Computed values

According to WC, MoWAu4 (space group Amm2) has a density of states within about 0.4 eV of the Fermi level of 0.797 states/eV per atom.
At the r2SCAN meta-GGA level, CaSn2Se3 (space group C2/m) shows a shortest distance between two atoms of 2.977 Å.
At the DFT (PBEsol) level, AuCuIn2Te4 (space group I-4) shows a bulk modulus of 51 GPa.
According to DFT-LDA, a (100)-cut slab of Ti7Nb3 (around 13 Å in thickness, indices relative to the ordered structure's axes, outermost Ti exchanged for Ta) has a work function of 3.8 eV.
At the DFT (PBEsol) level, a neutral He interstitial in Sc2HfZr4Ti (space group P4/mmm) (32-atom cell, from the pure elements) shows a formation energy of 2.0 eV.
According to SevenNet-l3i5 (machine-learned potential), the (10-11) surface of titanium (Ti) (space group P6/mmm) (6.8 Å slab) (remark: doubtful) has a surface energy of 1.0 J/m2. Experimentally, Ti (phase not stated) has a mean surface energy of 1.7 J/m² (high temperature, printed temperature unit doubtful).
At the rVV10 level, a two-dimensional structure of Ga2SeS (space group Pm) (2-layer-thick film) shows an ionization potential of 5.8 eV.
According to HSE03, the (010) surface of Pd2Bi (space group Cmc21) (18.2 Å slab) has a work function of 4.4 eV.